Calculated properties

We ran PET-MAD-S 1.6 (machine-learned potential) on Ga4NSb3 (Pmm2) and found that its volume is 24 Å³ per atom.

When tetragonal AgIr₂Cu (P4/mmm, No. 123) is calculated with DFT (PBEsol), the volume is 14 Å³ per atom.

When NaCuHgSnSe4 (I-4) (+2.4% biaxial strain in the (110) plane, other dimensions held) is calculated with DFT (PBEsol), the lowest zone-centre optic mode frequency (negative when imaginary) is 34.58 cm^-1.

We ran rVV10 on SnH4 (C2/c) (at 8 GPa) and found that its calculated Eg^dir is 3.619 eV.

We ran Stillinger-Weber (force field) on HgZn3S2Se2 (Pm) (remark: without LO-TO splitting) and found that its highest optical phonon frequency at Γ is 435 cm^-1.

We ran r2SCAN+SOC on tetragonal Y₄NS₃ (I4/mmm, No. 139) and found that its DOS within ~0.2 eV of EF is 0.354 states/eV per atom.

When monoclinic LaLuY₂O₆ (Pm, No. 6) (-0.5% axial strain in the [100] direction) is calculated with r2SCAN meta-GGA, the volume is 14 Å³ per atom.

When rhombohedral Li₂MgZnN₂ (R3m, No. 160) is calculated with PET-MAD-S 1.6+D3(BJ) (machine-learned potential), the formation energy is -0.7 eV/atom.

When BaSrAg (I4mm) is calculated with HISS, the calculated band gap Eg is 0.0 eV.

When rhombohedral Mn₃ZnS₂Te₂ (R3m, No. 160) is calculated with PET-OMat-S (machine-learned potential) (remark: not the ground state), the G_VRH is 6.62 GPa, the modulus of elasticity (Hill average) is 18.82 GPa, the C11 is 61.92 GPa, the C12 is 32.36 GPa, the C13 is 26.46 GPa and the C33 is 67.59 GPa.

We ran HSE06 hybrid DFT on In4NSb3 (P3m1) and found that its volume is 30 Å³ per atom.

We ran HSE06 hybrid DFT on triclinic MgHgSn₂AsP₃ (P1, No. 1) and found that its volume is 26 Å³ per atom.

When triclinic In₂BiSb₃Te₂ (P1, No. 1) is calculated with r2SCAN-L, the DOS within ~0.4 eV of EF is 0.312 states/eV per atom.

We ran r2SCAN meta-GGA on trigonal Sr₂CaO₃ (P3̄m1, No. 164) and found that its lowest zone-centre optic mode frequency (negative when imaginary) is 101.0 cm^-1, its κl,avg (300 K) is 8.157 W/(m K), its lattice thermal conductivity perpendicular to the c axis at 300 K is 8.269 W/(m K), its κph ∥ c at 300 K is 7.932 W/(m K) and its κl,avg (300 K, no isotope scattering) is 8.190 W/(m K).

We ran DFT (PBEsol) on tetragonal CaY₂InC (P4/mmm, No. 123) and found that its formation energy is -0.4 eV/atom.

When orthorhombic ScAgZrS₄ (Imma, No. 74) is calculated with DFT (PBEsol), the K0 is 80 GPa.